Simulation summary

According to PBEsol on r2SCAN+rVV10 geometries, a shorted ferroelectric capacitor with P4mm KNbO3(001) meeting the terminal Ru plane of RuAl(001) at both interfaces (16 cation planes, lower termination NbO2, upper termination KO, CsCl-structured RuAl electrodes epitaxially strained to the film, no intermixing, single domain) (remark: not checked against measurements; the electrode is strained by up to 5.8%) has an excess energy of the P↑ state over the P↓ state of 0.09 J m⁻². According to PBEsol on r2SCAN+rVV10 geometries, a shorted MIM capacitor with a wurtzite Al0.67Sc0.33N(0001) dielectric and Mo(110) electrodes (8 cation planes thick, ordered alloy with zigzag chains of the rarer cation, bcc Mo strained to fit the film, single domain, with Y in place of all the outermost cations at its top interface) (remark: not checked against measurements; an interface reacted; an energy is sensitive to spin) has an excess energy of the P↑ state over the P↓ state of 0.33 J m⁻². According to PBEsol with a finer k-mesh on r2SCAN+rVV10 geometries, a short-circuited Pt(111)/Hf0.5Zr0.5O2(111)/Pt(111) capacitor with the film in the ferroelectric Pca2_1 phase (6 cation planes thick, ordered alloy, fcc Pt strained to fit the film, abrupt single-domain model, polarization counted from cubic fluorite, with 1/2 O removed for each outermost cation at its top interface) (remark: not checked against measurements; an electrode reconstructed) has an excess energy of the P↑ state over the P↓ state of 0.06 J m⁻². At the PBEsol with a finer k-mesh on r2SCAN+rVV10 geometries level, a slab of hexagonal wurtzite Al0.67Sc0.33N(0001) in contact on both sides with the (0001) surface of short-circuited ruthenium electrodes (8 cation planes thick, ordered alloy with zigzag chains of the rarer cation, hcp Ru strained to fit the film, abrupt single-domain model, with 1 N added for each outermost cation at its top interface) (remark: not checked against measurements) shows an excess energy of the P↑ state over the P↓ state of -2.51 J m⁻².